DFT results

With r2SCAN+rVV10//rev-vdW-DF2, we obtain for SiH3SiH2 adsorbed on Mo(321) precovered with 1.8 acac per nm² (1.67 nm² cell, acac: acetylacetonate) (remark: the same calculation in rev-vdW-DF2 missed its lab check on clean surfaces; an adsorbate has partly split; an adsorbed state may be short-lived; the layer has a lower arrangement that the search missed; the clean surface was searched harder than the layer; the clean surface's cell may differ in width) a change in adsorption energy from the clean surface (positive if weaker) of 1.15 eV.
With RPBE//rev-vdW-DF2, we obtain for NH3 adsorbed on Ru(0001) precovered with 3.1 Me-amd per nm² (1.59 nm² cell, Me-amd: N,N'-dimethylacetamidinate) (remark: the same calculation in rev-vdW-DF2 missed its lab check on clean surfaces; the clean surface's cell may differ in width) a change in adsorption energy from the clean surface (positive if weaker) of 1.07 eV.
With RPBE//rev-vdW-DF2, we obtain for Rh(hfac)(CO)2 adsorbed on Rh(211) precovered with 4.5 Si per nm² (1.78 nm² cell, hfac: hexafluoroacetylacetonate) (remark: the same calculation in rev-vdW-DF2 missed its lab check on clean surfaces; it binds differently on the clean surface) a change in adsorption energy from the clean surface (positive if weaker) of 0.95 eV.
Calculations on SiH3SiH2 adsorbed on Si-terminated Mo3Si(110) precovered with 14.8 Si per nm² (1.35 nm² cell) with r2SCAN+rVV10//rev-vdW-DF2 (remark: the same calculation in rev-vdW-DF2 missed its lab check on clean surfaces; an adsorbate has partly split; the layer has a lower arrangement that the search missed) yield a change in adsorption energy from the clean surface (positive if weaker) of 1.42 eV.
Calculations on Ir(MeCp)(chd) adsorbed on Ir(211) precovered with 5.5 H per nm² (1.82 nm² cell, chd: 1,3-cyclohexadiene) with r2SCAN+rVV10//rev-vdW-DF2 (remark: the same calculation in rev-vdW-DF2 missed its lab check on clean surfaces; an adsorbate's ring lies on the surface, and has nearly left its metal; an adsorbed state may be short-lived) yield a change in adsorption energy from the clean surface (positive if weaker) of 1.39 eV.